First-principles data

When the band of the bend of OH bonded to Si (mixed with the Si-O stretch of OH bonded to Si; motion of the slab's own bonds; the 3rd highest in wavenumber of 4 such; one mode per cell) at the reacting site after the step O-Ru(C5H5)* + HCOOH → O-Ru(O2CH)* + CpH (earlier: RuCp2 binds at O-H and loses Cp as CpH) on SiO2(101) (α-cristobalite, 4.9 single silanols/nm²) (slab model with a cell area of 1.6 nm²) is calculated with r2SCAN+rVV10 (remark: not checked against measurements; the product may have lower forms), the surface-normal component of the infrared intensity per cell is 63 km/mol.
We ran DFT-PBEsol on the band of the bend of OH bonded to Si (mixed with the Si-O stretch of OH bonded to Si; 2 modes per cell) at the reacting site before the step O-H* + Hf(NEtMe)4 → O-Hf(NEtMe)3* + HNEtMe on Si(100)-(2×1):H,OH (one of each per dimer, OH at the same end of every dimer in a row) (slab model with a cell area of 1.2 nm²) (remark: not checked against measurements) and found that its surface-normal component of the infrared intensity per cell is 26 km/mol.
We ran r2SCAN+rVV10 on the band of the antisymmetric deformation of GeH3 bonded to Ge (4 modes per cell) at the reacting site after the step Ge2H6(g) → GeH3* + GeH3* (at the two atoms of one dimer (bare Ge and bare Ge)) on otherwise H-terminated Ge(001)-2×1 (slab model with a cell area of 2.6 nm²) (remark: not checked against measurements; the product may have lower forms) and found that its surface-normal component of the infrared intensity per cell is 3.0 km/mol.
We ran DFT-PBEsol on the band of the O-H stretch of OH bonded to Ga and Si (one mode per cell) at the reacting site after the step O-SiH2(NHtBu)* + H2O → O-SiH2(OH)* + tBuNH2 (earlier: SiH2(NHtBu)2 binds at O-H and loses NHtBu as tBuNH2) on amorphous InGaZnO4 with 6.9 OH per nm² (1.2 nm² cell) (remark: not checked against measurements; one small patch, and a learned potential made the glass; the product may have lower forms; rough, from few k-points) and found that its IR intensity per cell summed over both in-plane directions is 83 km/mol.
When the band of the bend of NH bonded to two Si (mixed with the antisymmetric Si-N stretch of NH bonded to two Si; the 2nd highest in wavenumber of 3 such; 3 modes per cell) on amorphous Si3N4 slab bearing 4.3 NH2 and 4.3 NH per square nanometer of surface (slab model with a cell area of 1.2 nm²) is calculated with r2SCAN+rVV10 (remark: not checked against measurements; one small patch, and a learned potential made the glass), the surface-normal component of the infrared intensity per cell is 26 km/mol.
We ran DFT-PBEsol on the band of the antisymmetric Ga-N stretch of N bonded to three Ga and Hf (mixed with the symmetric Hf-N stretch of N bonded to three Ga and Hf; the highest in wavenumber of 3 such; one mode per cell) at the reacting site after the step Hf(NMe2)4 → Hf(NMe2)3* + NMe2* on bare GaN(10-10) (slab model with a cell area of 1.0 nm²) (remark: not checked against measurements; the product may have lower forms) and found that its surface-normal component of the infrared intensity per cell is 31 km/mol.
We ran DFT-PBEsol on the band of the symmetric Mo-O stretch of OH bonded to three Mo (one mode per cell) at the reacting site after the step H2O → OH* + H* (H2O dissociates at a bond to H) on Mo(110), with half a layer of O in threefold hollows (2×1) (1.1 nm² cell) (remark: not checked against measurements; the product may have lower forms) and found that its surface-normal component of the infrared intensity per cell is 2.1 km/mol.
We ran r2SCAN+rVV10 on the band of the Mo-O stretch of O bonded to Mo (one mode per cell) at the reacting site after the step MoF6 → MoF5* + F* on adsorbate-free monoclinic HfO2(-111) (slab model with a cell area of 1.3 nm²) (remark: not checked against measurements; other bonds also changed, which the equation doesn't show; the product may have lower forms) and found that its surface-normal component of the infrared intensity per cell is 7.1 km/mol.